Simulation summary

WMoB2 in Amm2
functional: isotropic Eliashberg theory in PBEsol
superconducting critical temperature T_c from the isotropic Eliashberg equations: 4.6 K

ZnBe3Se4 in P-43m
functional: r2SCAN
total (electronic + ionic) dielectric constant: 8.1